{"compound": "hydroxylated rutile SnO2(110), with 4.7 terminal OH and 4.7 bridging OH per nm², after replacing 4.7 OH per nm² by Cl", "system": "reaction OH(surface) + HCl(g) → Cl(surface) + H2O(g), 1.29 nm² cell", "method": "r2SCAN+rVV10", "remark": "not checked against measurements; sensitive to the slab's thickness", "mean energy of reaction for building up this coverage from zero [eV]": -0.28, "ΔEr averaged over the coverage interval starting at 2.3 nm⁻² and ending at this coverage [eV]": -0.22}
{"compound": "SiCl4(a) → SiCl3(a) + Cl(a) on the Rh(111) facet", "method": "harmonic transition-state theory on RPBE//rev-vdW-DF2", "remark": "the saddle is mainly another motion than the bond's breaking", "log10 of the backward rate constant in site⁻¹ s⁻¹ at 300 °C and unit coverages": -4.7, "reactive sticking coefficient at 300 °C (log10)": -14.3}
{"compound": "gas-phase reaction ScCp2(hmds) → ScCp2 + hmds", "system": "hmds: bis(trimethylsilyl)amido", "method": "a collision-limit estimate on PBE0-D3(BJ)", "remark": "not checked against measurements", "log10(k∞,max/s⁻¹) at 200 °C": -21.9, "log10(k∞,max/s⁻¹) at 300 °C": -14.2, "log10(k∞,max/s⁻¹) at 400 °C": -8.9}
{"compound": "gas-phase Ni(CO)⁺ production via e⁻ + Ni(C2H4)(CO) → Ni(CO)⁺ + C2H4 + 2e⁻", "method": "ωB97M-V//ωB97X-D3(BJ)", "remark": "not checked against measurements; unsure, as CCSD(T) disagrees", "Eth (thermochemical, 0 K) [eV]": 8.68}